Simulation summary

[ωB97M-V/SMD//B3LYP-D4] aqueous-phase reaction of HO₂⁻ with the silicon cluster model Si(SiH₃)₂(OH)-SiH₃ that breaks the Si–Si bond but not the O–O bond, microsolvated by 3 extra waters, 1 mol/L etchant, associative route (remark: this method missed its lab check): electronic energy of the pre-reaction complex with respect to the separated reactants = -71.4 kJ mol⁻¹, ΔE_elec of TS1 (Si-O formation) vs. separated reactants = -46.3 kJ mol⁻¹, electronic energy of INT1 (adduct) relative to the isolated reactants = -63.1 kJ mol⁻¹, electronic energy change from the separated reactants to the second transition state, in which the Si–Si bond is cleaved = -28.3 kJ mol⁻¹, Eel(INT2, bond cleaved, new group on the center) − Eel(separated reactants) = -38.9 kJ mol⁻¹, electronic energy of the third transition state (hydrogen transfer) with respect to the separated reactants = -33.0 kJ mol⁻¹
[ωB97M-V/SMD//B3LYP-D4] aqueous cleavage of the Si-O bond of Si(OH)-O at a corner of the prism Si6O9, on the edge between its two triangles, whose other corners bear H (a cluster model of SiO2) by H3PO4, microsolvated by 3 extra waters, 1 mol/L etchant, associative route (remark: this method missed its lab check): electronic energy of the pre-reaction complex with respect to the separated reactants = -48.6 kJ mol⁻¹, ΔE_elec of TS1 (Si-O formation) vs. separated reactants = -18.7 kJ mol⁻¹, electronic energy of INT (adduct) relative to infinitely separated reactants = -27.7 kJ mol⁻¹, ΔEel(TS2, Si–O cleavage + 2 H transfers) vs. separated reactants = 23.2 kJ mol⁻¹, electronic energy of the exit-channel complex relative to the separated-reactant asymptote = -38.5 kJ mol⁻¹
[ωB97M-V/SMD//B3LYP-D4] Si–N bond cleavage in SiH(NH₂)₂-NHSiH₃ (a cluster model of H-rich nitride or polysilazane) by OH⁻ in aqueous solution, microsolvated by 3 extra waters, 1 mol/L etchant, associative route (remark: this method missed its lab check): electronic energy of the pre-reaction complex with respect to the separated reactants = -35.5 kJ mol⁻¹, ΔE_elec of TS1 (Si-O formation) vs. separated reactants = -10.7 kJ mol⁻¹, electronic energy of INT1 (adduct) relative to the isolated reactants = -63.2 kJ mol⁻¹, Eel(TS2, H transfer) − Eel(separated reactants) = -20.3 kJ mol⁻¹, electronic energy of the second reaction intermediate (adduct) measured from the reactants at infinite separation = -34.8 kJ mol⁻¹, TS3 electronic energy (Si-N bond breaks, vs. free reactants) = -25.9 kJ mol⁻¹
[ωB97M-V/SMD//B3LYP-D4] Si-C bond-breaking step in wet etching of low-k SiCOH (modeled by the Si(OSiH₃)₃-CH₃ cluster) by H₃PO₄ in water, adduct-free direct pathway, 1 M etchant, 3 added explicit waters (remark: this method missed its lab check): electronic energy of the pre-reaction complex with respect to the separated reactants = -38.3 kJ mol⁻¹, electronic energy of the transition state relative to the separated reactants (Si-O forms, Si-C breaks and 2 H transfers) = 125.5 kJ/mol, electronic energy of the exit-channel complex relative to the separated-reactant asymptote = -127.6 kJ mol⁻¹
[ωB97M-V/SMD//B3LYP-D4] water-induced Ga–N bond scission in aqueous Ga(OH)₂(H₂O)-NHGa(OH)₂(H₂O) (a molecular model of GaN), model with 3 extra explicit waters, bond hydrolysis in pure water (remark: this method missed its lab check; includes the metal's uptake of water; the metal may hold too few waters; forms with a further bridge, which can be much lower, were left out): electronic energy of the pre-reaction complex with respect to the separated reactants = -65.0 kJ mol⁻¹, electronic energy of the Ga–N bond-breaking TS with respect to the isolated reactants = -1.5 kJ mol⁻¹, electronic energy of the exit-channel complex relative to the separated-reactant asymptote = -78.9 kJ mol⁻¹
[ωB97M-V/SMD//B3LYP-D4] Hf-O bond-breaking reaction in aqueous etching of Hf silicate by the F⁻ ion (cluster model Hf(OH)₃-OSi(OH)₃), extra explicit waters: 3, etchant: 1 M, path: new group binds to the metal first (remark: this method missed its lab check; includes the metal's uptake of water; the metal may hold too few waters; forms with a further bridge, which can be much lower, were left out): electronic energy of the pre-reaction complex with respect to the separated reactants = -120.0 kJ mol⁻¹, ΔE_elec of TS1 (Hf-F formation) vs. separated reactants = -102.6 kJ mol⁻¹, ΔE_elec(separated reactants → IM1, bond unbroken, new metal-bound group other than H2O) = -174.5 kJ mol⁻¹, electronic energy of TS2 (2 H transfers) relative to the separated reactants = -115.4 kJ mol⁻¹, electronic energy ΔE of intermediate 2 measured from the isolated reactants, with the bond retained and a new non-aqua ligand on the metal = -136.8 kJ mol⁻¹, TS3 electronic energy (Hf-O bond breaks, vs. free reactants) = -116.2 kJ mol⁻¹
[ωB97M-V/SMD//B3LYP-D4] reaction SiF₃-Si(SiH₃)₃ + OH⁻ (Si-Si cleavage, aqueous, Si cluster model), microsolvated by 3 extra waters, 1 mol/L etchant, associative route (remark: this method missed its lab check): electronic energy of the pre-reaction complex with respect to the separated reactants = -26.5 kJ mol⁻¹, electronic energy of INT1 (adduct) relative to the isolated reactants = -154.2 kJ mol⁻¹, electronic energy change from the separated reactants to the second transition state, in which the Si–Si bond is cleaved = -111.1 kJ mol⁻¹, Eel(INT2, bond cleaved, new group on the center) − Eel(separated reactants) = -121.3 kJ mol⁻¹, electronic energy of the third transition state (hydrogen transfer) with respect to the separated reactants = -113.7 kJ mol⁻¹, electronic energy of the third intermediate relative to the separated reactants (with the bond broken and a new group on the center) = -108.5 kJ/mol
[ωB97M-V/SMD//B3LYP-D4] Ga–Sb bond cleavage in GaCl₂(H₂O)-SbH₂ (a cluster model of GaSb) by HCl in aqueous solution, via initial addition of the incoming ligand to the metal, 1 M etchant as a preformed complex, 3 added explicit waters (remark: this method missed its lab check; includes the metal's uptake of water; the metal may hold too few waters): electronic energy of the pre-reaction complex with respect to the separated reactants = -50.9 kJ mol⁻¹, electronic energy of the first transition state relative to the separated reactants (Ga-Cl forms and Ga-O breaks) = -14.3 kJ/mol, ΔE_elec(separated reactants → IM1, bond unbroken, new metal-bound group other than H2O) = -65.6 kJ mol⁻¹, Eel(TS2, H transfer) − Eel(separated reactants) = 16.2 kJ mol⁻¹, electronic energy ΔE of intermediate 2 measured from the isolated reactants, with the bond retained and a new non-aqua ligand on the metal = -15.9 kJ mol⁻¹, TS3 electronic energy (Ga-Sb bond breaks, vs. free reactants) = -5.3 kJ mol⁻¹
[ωB97M-V/SMD//B3LYP-D4] the aqueous cleavage of the Si-Ge bond of SiH(GeH3)2-GeH3 (a cluster model of SiGe) by OH⁻, 3 further explicit waters, etchant at 1 mol/L, associative path (remark: this method missed its lab check): electronic energy of the pre-reaction complex with respect to the separated reactants = -22.2 kJ mol⁻¹, ΔE_elec of TS1 (Si-O formation) vs. separated reactants = -14.8 kJ mol⁻¹, electronic energy of INT1 (adduct) relative to the isolated reactants = -37.9 kJ mol⁻¹, Eel(INT2, bond cleaved, new group on the center) − Eel(separated reactants) = -39.3 kJ mol⁻¹, electronic energy of the third transition state (hydrogen transfer) with respect to the separated reactants = -19.6 kJ mol⁻¹, electronic energy of the exit-channel complex relative to the separated-reactant asymptote = -103.8 kJ mol⁻¹
[ωB97M-V/SMD//B3LYP-D4] water-induced Si–F bond scission in the Si(SiH₃)₃–F cluster model of post-halogen-etch Si in aqueous media, in neat water with 3 additional explicit waters, associative route (remark: this method missed its lab check): electronic energy of the pre-reaction complex with respect to the separated reactants = -32.9 kJ mol⁻¹, ΔEel(separated reactants → TS1, Si–O formation + 2 H transfers) = 23.2 kJ mol⁻¹, electronic energy of INT (adduct) relative to infinitely separated reactants = 21.4 kJ mol⁻¹, ΔEel(TS2, Si–F cleavage + 2 H transfers) vs. separated reactants = 28.4 kJ mol⁻¹, electronic energy of the exit-channel complex relative to the separated-reactant asymptote = -13.9 kJ mol⁻¹
[ωB97M-V/SMD//B3LYP-D4] aqueous cleavage of the Sn-O bond of Sn(OH)3-OSn(OH)2CH3 (a cluster model of a tin-oxo resist) by HF with H3O⁺, via initial addition of the incoming ligand to the metal, 1 M etchant as a preformed complex, 3 added explicit waters (remark: this method missed its lab check; includes the metal's uptake of water; the metal may hold too few waters; forms with a further bridge, which can be much lower, were left out): electronic energy of the pre-reaction complex with respect to the separated reactants = -179.5 kJ mol⁻¹, ΔE_elec of TS1 (Sn-F formation) vs. separated reactants = -137.2 kJ mol⁻¹, ΔE_elec(separated reactants → IM1, bond unbroken, new metal-bound group other than H2O) = -197.1 kJ mol⁻¹, electronic energy of TS2 (2 H transfers) relative to the separated reactants = -170.0 kJ mol⁻¹, electronic energy ΔE of intermediate 2 measured from the isolated reactants, with the bond retained and a new non-aqua ligand on the metal = -203.0 kJ mol⁻¹, TS3 electronic energy (Sn-O bond breaks, vs. free reactants) = -167.8 kJ mol⁻¹
[ωB97M-V/SMD//B3LYP-D4] attack of H₃PO₄(aq) that breaks the Si–N bond of Si(NH₂)₂(OH)-NHSiH₃ (a cluster representing silicon nitride), microsolvated by 3 extra waters, 1 mol/L etchant, associative route (remark: this method missed its lab check): electronic energy of the pre-reaction complex with respect to the separated reactants = -83.0 kJ mol⁻¹, ΔEel(separated reactants → TS1, Si–O formation + 3 H transfers) = -72.9 kJ mol⁻¹, electronic energy of INT1 (adduct) relative to the isolated reactants = -123.5 kJ mol⁻¹, Eel(TS2, H transfer) − Eel(separated reactants) = -84.1 kJ mol⁻¹, electronic energy of the second reaction intermediate (adduct) measured from the reactants at infinite separation = -128.2 kJ mol⁻¹, TS3 electronic energy (Si-N bond breaks, vs. free reactants) = -97.2 kJ mol⁻¹
[ωB97M-V/SMD//B3LYP-D4] the aqueous cleavage of the Ge-H bond of Ge(SiH3)2(OH)-H (a cluster model of SiGe) by F⁻, 3 further explicit waters, etchant at 1 mol/L, associative path (remark: this method missed its lab check): electronic energy of the pre-reaction complex with respect to the separated reactants = -40.9 kJ mol⁻¹, electronic energy of INT (adduct) relative to infinitely separated reactants = -28.3 kJ mol⁻¹, electronic energy of the second transition state relative to the separated reactants (Ge-H breaks and 2 H transfers) = 86.2 kJ/mol, electronic energy of the exit-channel complex relative to the separated-reactant asymptote = -23.5 kJ mol⁻¹
[ωB97M-V/SMD//B3LYP-D4] aqueous cleavage of the Si-C bond of Si(OH)3-C2H5 (a cluster model of a low-k film, as made or after a plasma) by OH⁻, microsolvated by 3 extra waters, 1 mol/L etchant, associative route (remark: this method missed its lab check): electronic energy of the pre-reaction complex with respect to the separated reactants = -74.6 kJ mol⁻¹, ΔE_elec of TS1 (Si-O formation) vs. separated reactants = -26.0 kJ mol⁻¹, electronic energy of INT (adduct) relative to infinitely separated reactants = -47.1 kJ mol⁻¹, ΔE(TS2, Si–C cleavage + H transfer) vs. separated reactants = 69.3 kJ mol⁻¹, electronic energy of the exit-channel complex relative to the separated-reactant asymptote = -168.2 kJ mol⁻¹
[ωB97M-V/SMD//B3LYP-D4] aqueous WO₂(OH)-OWO₂OH + OH⁻ reaction (W–O cleavage, WO₃ cluster model), reactants plus 4 explicit H2O, etchant conc. 1 M, hydrolysis route (remark: this method missed its lab check; includes the metal's uptake of water; the metal may hold too few waters; forms with a further bridge, which can be much lower, were left out): electronic energy of the pre-reaction complex with respect to the separated reactants = -214.2 kJ mol⁻¹, electronic energy of the W–O bond-breaking TS with respect to the isolated reactants = -151.6 kJ mol⁻¹, electronic energy of the exit-channel complex relative to the separated-reactant asymptote = -164.9 kJ mol⁻¹
[ωB97M-V/SMD//B3LYP-D4] Si–O bond cleavage in Si(OH)₂F-OSiH₃ (SiO₂ cluster model) by acetic acid in aqueous solution, microsolvated by 3 extra waters, 1 mol/L etchant, associative route (remark: this method missed its lab check): electronic energy of the pre-reaction complex with respect to the separated reactants = -48.6 kJ mol⁻¹, ΔEel(separated reactants → TS1, Si–O formation + 2 H transfers) = -11.7 kJ mol⁻¹, electronic energy of INT1 (adduct) relative to the isolated reactants = -26.0 kJ mol⁻¹, Eel(TS2, H transfer) − Eel(separated reactants) = 6.2 kJ mol⁻¹, electronic energy of the second reaction intermediate (adduct) measured from the reactants at infinite separation = 3.5 kJ mol⁻¹, TS3 electronic energy (Si-O bond breaks, vs. free reactants) = 8.5 kJ mol⁻¹
[ωB97M-V/SMD//B3LYP-D4] the aqueous cleavage of the Si-Ge bond of Si(OSiH3)3-GeH3 (a cluster model of SiGe under its native oxide) by OH⁻, 3 further explicit waters, etchant at 1 mol/L, associative path (remark: this method missed its lab check): electronic energy of the pre-reaction complex with respect to the separated reactants = -30.2 kJ mol⁻¹, ΔE_elec of TS1 (Si-O formation) vs. separated reactants = -35.1 kJ mol⁻¹, electronic energy of INT1 (adduct) relative to the isolated reactants = -88.3 kJ mol⁻¹, relative electronic energy of TS2 (Si-Ge scission, separated reactants as zero) = -73.9 kJ mol⁻¹, Eel(INT2, bond cleaved, new group on the center) − Eel(separated reactants) = -115.3 kJ mol⁻¹, electronic energy of the third transition state (hydrogen transfer) with respect to the separated reactants = -87.9 kJ mol⁻¹
[ωB97M-V/SMD//B3LYP-D4] the aqueous cleavage of the Si-Cl bond of SiH(SiH3)2-Cl (a cluster model of silicon after a halogen's etch) by HF, 3 further explicit waters, etchant at 1 mol/L, associative path (remark: this method missed its lab check): electronic energy of the pre-reaction complex with respect to the separated reactants = -22.7 kJ mol⁻¹, ΔEel(separated reactants → TS1, Si–F formation + 2 H transfers) = -15.6 kJ mol⁻¹, electronic energy of INT (adduct) relative to infinitely separated reactants = -56.2 kJ mol⁻¹, ΔE(TS2, Si–Cl cleavage + H transfer) vs. separated reactants = -52.7 kJ mol⁻¹, electronic energy of the exit-channel complex relative to the separated-reactant asymptote = -64.7 kJ mol⁻¹
[ωB97M-V/SMD//B3LYP-D4] aqueous GeCl₂(OH)-OGeH₃ + OH⁻ reaction (Ge–O cleavage, GeO₂ cluster model), microsolvated by 3 extra waters, 1 mol/L etchant, associative route (remark: this method missed its lab check): electronic energy of the pre-reaction complex with respect to the separated reactants = -97.3 kJ mol⁻¹, ΔEel(separated reactants → TS1, Ge–O formation + 2 H transfers) = -50.6 kJ mol⁻¹, electronic energy of INT1 (adduct) relative to the isolated reactants = -142.1 kJ mol⁻¹, electronic energy of the second transition state (formation of the Ge–O bond) with respect to the isolated reactants = -113.5 kJ mol⁻¹, electronic energy of the second reaction intermediate (adduct) measured from the reactants at infinite separation = -117.0 kJ mol⁻¹, ΔE‡ of TS3 for 3 H transfers, measured from the separated reactants = -81.2 kJ mol⁻¹
[ωB97M-V/SMD//B3LYP-D4] Si–N bond cleavage in Si(CH₃)₃-NHSiH₃ (a cluster model of SiCN) by H₃PO₄ in aqueous solution, adduct-free direct pathway, 1 M etchant, 3 added explicit waters (remark: this method missed its lab check): electronic energy of the pre-reaction complex with respect to the separated reactants = -52.8 kJ mol⁻¹, electronic energy of the transition state relative to the separated reactants (Si-O forms and Si-N breaks) = -30.8 kJ/mol, electronic energy of the exit-channel complex relative to the separated-reactant asymptote = -109.9 kJ mol⁻¹
[ωB97M-V/SMD//B3LYP-D4] aqueous oxidation of the Si-Si bond of SiH-Si across the dimer of a nine-atom cage cut from Si(100) and capped with H (a cluster model of silicon) by H2O2, extra explicit H2O: 3, etchant: 1 mol/L, reaction type: multistep oxidation (remark: this method missed its lab check): electronic energy of the pre-reaction complex with respect to the separated reactants = -24.4 kJ mol⁻¹, ΔEel(separated reactants → TS1, Si–O formation + 2 H transfers) = 58.9 kJ mol⁻¹, electronic energy of the intermediate relative to the separated reactants (with the bond whole) = 57.2 kJ/mol, electronic energy of the second transition state relative to the separated reactants (Si-O forms, Si-Si breaks and O-O breaks) = 72.6 kJ/mol, electronic energy of the exit-channel complex relative to the separated-reactant asymptote = -506.7 kJ mol⁻¹
[ωB97M-V/SMD//B3LYP-D4] the aqueous cleavage of the Si-N bond of Si(OH)F2-NHSiH3 (a cluster model of silicon nitride) by HF, 3 further explicit waters, etchant at 1 mol/L, associative path (remark: this method missed its lab check): electronic energy of the pre-reaction complex with respect to the separated reactants = -32.0 kJ mol⁻¹, ΔEel(separated reactants → TS1, Si–F formation + 2 H transfers) = -21.9 kJ mol⁻¹, electronic energy of INT1 (adduct) relative to the isolated reactants = -59.7 kJ mol⁻¹, Eel(TS2, H transfer) − Eel(separated reactants) = -49.8 kJ mol⁻¹, electronic energy of the second reaction intermediate (adduct) measured from the reactants at infinite separation = -85.6 kJ mol⁻¹, electronic energy of the exit-channel complex relative to the separated-reactant asymptote = -115.0 kJ mol⁻¹
[ωB97M-V/SMD//B3LYP-D4] H₃PO₄ attack with Si–N bond breaking at the Si(NH₂)₂-NH site of a Si(NH₂)₂NH(SiH₂NH) ring cluster representing silicon nitride in aqueous medium, microsolvated by 3 extra waters, 1 mol/L etchant, associative route (remark: this method missed its lab check): electronic energy of the pre-reaction complex with respect to the separated reactants = -71.0 kJ mol⁻¹, ΔE_elec of TS1 (Si-O formation) vs. separated reactants = -64.4 kJ mol⁻¹, electronic energy of INT1 (adduct) relative to the isolated reactants = -116.9 kJ mol⁻¹, electronic energy of TS2 (2 H transfers) relative to the separated reactants = -103.4 kJ mol⁻¹, electronic energy of the second reaction intermediate (adduct) measured from the reactants at infinite separation = -177.2 kJ mol⁻¹, TS3 electronic energy (Si-N bond breaks, vs. free reactants) = -166.2 kJ mol⁻¹
[ωB97M-V/SMD//B3LYP-D4] Ge–Si bond cleavage in GeHF₂-SiH₃ (a cluster model of SiGe) by HF in aqueous solution, adduct-free direct pathway, 1 M etchant, 3 added explicit waters (remark: this method missed its lab check): electronic energy of the pre-reaction complex with respect to the separated reactants = -28.0 kJ mol⁻¹, electronic energy of the transition state relative to the separated reactants (Ge-F forms, Ge-Si breaks and 3 H transfers) = 142.3 kJ/mol, electronic energy of the exit-channel complex relative to the separated-reactant asymptote = -51.3 kJ mol⁻¹